Simulation summary

Crystal	Symmetry	Method	Density of states within about 0.4 eV of the Fermi level [states/eV per atom]	Shear modulus (Hill average) [GPa]	Young's modulus (Hill average) [GPa]	Elastic constant C11 [GPa]	Elastic constant C12 [GPa]	Elastic constant C13 [GPa]
BaMnNiP2	I-4m2	DFT-r2SCAN	0.522	61.60	151.8	204.4	50.28	55.45